Simulation summary

When WNi$_2$Os$_3$ in P2$_1$/m, #11 (spin-restricted) is calculated with GGA-PBE, the ΔE$_f$ is 0.00 eV per atom.